Computed values

reaction NH* → H* + N* on Ni2Al3(10-11) by non-spin-polarized r2SCAN+rVV10//rev-vdW-DF2 in VASP (remark: the same calculation in rev-vdW-DF2 missed its lab check; these minima needn't be the lowest) => activation barrier of the forward step, referenced to the local minimum just before the saddle point 1.504 eV, reverse reaction barrier, Eb,rev, from the minimum reached by downhill relaxation from the TS to the product side 1.886 eV